## Sc2CrO6 (I-42m)
DFT-r2SCAN results
modulus of rigidity: 58 GPa
E: 156 GPa

## NdMo6Sb2Te6 (R-3)
DFT-r2SCAN results
modulus of rigidity: 33 GPa
E: 84 GPa